Simulation summary

compound; system; method; remark; activation energy of non-dissociative desorption at 250 °C (Arrhenius) [eV]; base-10 logarithm of the rate constant for desorption of the intact molecule in s⁻¹ at 150 °C; base-10 logarithm of the rate constant for desorption of the intact molecule in s⁻¹ at 250 °C; base-10 logarithm of the rate constant for desorption of the intact molecule in s⁻¹ at 350 °C; base-10 logarithm of the rate constant for desorption of the intact molecule in s⁻¹ at 450 °C
amorphous SiO2 with 4.1 OH per nm²; B2H6 adsorbed, 1.45 nm² cell; transition-state theory on optB88-vdW//r2SCAN+rVV10; "not checked against measurements; one patch of a glass that a learned potential made; the slab has a lower form"; 0.41; 9.7; 10.6; 11.2; 11.7